trigonal KNb₆S₈ (space group P3̄, trigonal) by r2SCAN+rVV10 => degree of current spin polarization (negative when minority-spin dominated) 0.0 %, rms electron velocity at the Fermi level 4.96 10⁵ m/s, minimum plasma energy ħω_p over all directions 0.58 eV, ρλ figure of merit 50.7 10⁻¹⁶ Ω m², ρλ along the best axis 17.7 10⁻¹⁶ Ω m², resistivity scaling figure of merit ρ0 × λ (worst axis) 722.9 10⁻¹⁶ Ω m²
tetragonal LaRh₂Si₂ (space group I4/mmm, tetragonal) by r²SCAN => degree of current spin polarization (negative when minority-spin dominated) 0.0 %
orthorhombic Sc₄B₃C (space group Cmcm, orthorhombic) by r²SCAN => degree of current spin polarization (negative when minority-spin dominated) 5 %, minimum plasma energy ħω_p over all directions 0.27 eV, largest principal plasma frequency 3.61 eV, ρλ figure of merit 26.1 10⁻¹⁶ Ω m², ρλ along the best axis 15.3 10⁻¹⁶ Ω m², rms electron velocity at the Fermi level 3.82 10⁵ m/s
cubic Nb₃Te (space group Pm3̄n, cubic) by r²SCAN => degree of current spin polarization (negative when minority-spin dominated) 0.0 %